{"formula": "a regular Hf-O bond near the interface of HfO2 on GaN(0001)", "case": "1.4 Å into the amorphous HfO2 from interface 1, the Ga face, (0001), of GaN against HfO2, total charge 0, reaction: among the atoms of Hf-O + H2, a step that breaks H-H and forms O-H, Hf-H and Hf-H", "xc": "HISS", "remark": "one path at one site in one model; not checked against measurements", "energy of the initial state with respect to the neutral site plus free H2 [eV]": 1.25, "formation energy of the final state from the neutral site and gas-phase H2 [eV]": 1.17}
{"formula": "an O vacancy near the interface of HfO2 on Si(001)", "case": "1.0 Å into the amorphous HfO2 from interface 2, the lower (001) face of Si against HfO2, total charge 0, reaction: the O vacancy + H2 → 2 H on its cations", "xc": "r²SCAN+rVV10", "remark": "one path at one site in one model; the H2 is bound to the site; may include a change elsewhere in the stack; not checked against measurements", "energy of the initial state with respect to the neutral site plus free H2 [eV]": 0.51, "E_TS relative to neutral site + H2(g) [eV]": 0.57, "formation energy of the final state from the neutral site and gas-phase H2 [eV]": -0.83}
{"formula": "ordinary Si–O bond in the vicinity of the interface of amorphous Al2O3 on amorphous SiO2", "case": "0.4 Å into the amorphous Al2O3 from interface 1, total charge 0, reaction: Si-O + H2 → Si-H + H-O", "xc": "RPBE", "remark": "one path at one site in one model; not checked against measurements", "energy of the initial state with respect to the neutral site plus free H2 [eV]": 0.39, "formation energy of the final state from the neutral site and gas-phase H2 [eV]": 1.01}
{"formula": "near-interface Si-N bond in nitrided SiO2 on Si(110)", "case": "0.2 Å into the amorphous SiO2 from interface 1, total charge 0, reaction: Si-N + H2 → Si-H + H-N", "xc": "HISS", "remark": "one path at one site in one model; may include a change elsewhere in the stack; not checked against measurements", "energy of the initial state with respect to the neutral site plus free H2 [eV]": 1.08, "E_TS relative to neutral site + H2(g) [eV]": 2.28, "formation energy of the final state from the neutral site and gas-phase H2 [eV]": 0.21}
{"formula": "an O vacancy near the interface of SiO2 on 4H-SiC(11-20)", "case": "3.2 Å into the amorphous SiO2 from interface 1, total charge 0, reaction: Si-Si + H2 → Si-H + H-Si", "xc": "RPBE", "remark": "one path at one site in one model; may include a change elsewhere in the stack; not checked against measurements", "energy of the initial state with respect to the neutral site plus free H2 [eV]": 0.35, "E_TS relative to neutral site + H2(g) [eV]": 2.96, "formation energy of the final state from the neutral site and gas-phase H2 [eV]": 0.61}
{"formula": "O vacancy near the o-HfO2(100)/a-SiO2 interface", "case": "1.8 Å into the orthorhombic HfO2 from interface 1, total charge 0, reaction: the O vacancy + H2 → 2 H on its cations", "xc": "HSE06", "remark": "one path at one site in one model; an end point may not be fully relaxed; not checked against measurements", "energy of the initial state with respect to the neutral site plus free H2 [eV]": 0.12}
{"formula": "O-vacancy defect near the interface between HfSiO4 and Si(001)", "case": "2.7 Å into the amorphous HfSiO4 from interface 1, the upper (001) face of Si against HfSiO4, total charge 0, reaction: the O vacancy + H2 → 2 H on its cations", "xc": "r2SCAN", "remark": "one path at one site in one model; not checked against measurements", "energy of the initial state with respect to the neutral site plus free H2 [eV]": 0.14, "E_TS relative to neutral site + H2(g) [eV]": 0.76}
{"formula": "a regular Al-O bond near the interface of Al2SiO5 on GaN(0001)", "case": "1.4 Å into the amorphous Al2SiO5 from interface 1, the Ga face, (0001), of GaN against Al2SiO5, total charge 0, reaction: Al-O + H2 → Al-H + H-O", "xc": "HISS", "remark": "one path at one site in one model; the bonds that change differ from those named; not checked against measurements", "energy of the initial state with respect to the neutral site plus free H2 [eV]": 0.58, "E_TS relative to neutral site + H2(g) [eV]": 3.33, "formation energy of the final state from the neutral site and gas-phase H2 [eV]": 2.61}
{"formula": "regular Hf-O bond near the interface of HfO2 on GaAs(110)", "case": "1.8 Å into the amorphous HfO2 from interface 1, the upper (110) face of GaAs against HfO2, total charge 0, reaction: Hf-O + H2 → Hf-H + H-O", "xc": "r2SCAN", "remark": "one path at one site in one model; the reactants have a lower arrangement; not checked against measurements", "energy of the initial state with respect to the neutral site plus free H2 [eV]": 0.51}